Mo3V2W2 in C2/m, #12
functional: SCAN+rVV10
DOS near EF (about ±0.2 eV): 0.485 states/eV per atom

rock-salt AsIn, at 2 GPa
functional: DFT-HSE06
DOS near EF (about ±0.2 eV): 0.445 states/eV per atom
Fermi-surface average of vF: 9.761 10⁵ m/s

SSbSc in P4/nmm, #129
functional: TPSS
DOS near EF (about ±0.2 eV): 0.105 states/eV per atom

AlInTaZr in P4mm, #99
functional: DFT-HSE06
remark: doubtful
DOS near EF (about ±0.2 eV): 0.382 states/eV per atom
Fermi-surface average of vF: 5.129 10⁵ m/s